Computed values

[Tersoff (force field)] 4H-germanium, (0001) biaxial strain, ε∥ = +2.4%, ε⊥ = 0: lowest Γ-point phonon frequency excluding acoustic modes (imaginary reported as negative) = 72.45 cm-1